Simulation summary

- InGaZnO4 (amorphous, low density, 5.24 g/cm³), In atom (neighbours O at 2.01, 2.06, 2.11 and 2.17 Å; nearest metal In at 3.39 Å), pristine structure from quench run 2: HSE06 ΔSCF on r2SCAN geometries (remark: not checked against measurements; a learned potential made the glass) core-level In 3d binding-energy shift (relative to its element's mean in the defect-free film) 0.17 eV